Computed values

With PET-OMAD-S (machine-learned potential), we obtain for ZnAu₂GeS₄ [Pmn2₁] a G_VRH of 17.94 GPa, a polycrystalline Young's modulus (Hill) of 46.79 GPa, a highest Γ-point phonon frequency of the simulation cell of 370.2 cm^-1, a ν_VRH of 0.304, a polycrystalline longitudinal sound velocity of 3.103 km s⁻¹ and a shear sound speed (polycrystalline) of 1.646 km s⁻¹.
Calculations on Cr₂Ag₂SiS₆ [C2/m] with MS1 (remark: not the ground state) yield a net magnetization of 0.55 μ_B/atom.